First-principles data

Within LC-ωPBE-D3(BJ)/SMD//B3LYP-D4, the aqueous oxidation of the Si-Si bond of SiH(GeH3)2-SiH3 (a cluster model of SiGe) by HO2⁻ (3 further explicit waters, etchant at 1 mol/L, an alternative to the lowest path found, multistep oxidation) (remark: this method missed its lab check) is found to have a maximum Gibbs energy rise from the reactants or any minimum to a later transition state at 25 °C of 88.6 kJ mol⁻¹.

the reaction of NH2OH, via its O atom, with the SiO2 cluster model SiF3-OSi(OH)3 that breaks the Si–O bond in aqueous solution (1 M etchant, 3 more waters treated explicitly, associative channel, distinct from the lowest-lying path found) was studied in ωB97M-V/SMD//B3LYP-D4 (remark: this method missed its lab check), where its maximum Gibbs energy rise from the reactants or any minimum to a later transition state at 25 °C equals 51.9 kJ mol⁻¹.